DFT-r2SCAN gives Cs3SrPu2O9 in Cm, monoclinic a hole effective mass along the b axis of 12 m0.